GaSb, hafnium replacing gallium, charge +1 by r²SCAN => Hf–Sb distance to the 4 nearest Sb neighbors 2.78 Å, Hf–Sb bond-stretching stiffness for each of the 4 Sb atoms closest to Hf 7.2 eV/Å²